Simulation summary

Task: estimate the r2SCAN+rVV10 result for monoclinic CoInIrS<sub>4</sub> (space group C2/m).
Answer: density 6.22 g/cm³, energy above competing phases 13 meV/atom and cohesive energy 4.53 eV/atom

Q: What does r2SCAN meta-GGA give for monoclinic VNiSi<sub>2</sub> (space group P2<sub>1</sub>)?
A: The volume is 12.1 Å³ per atom.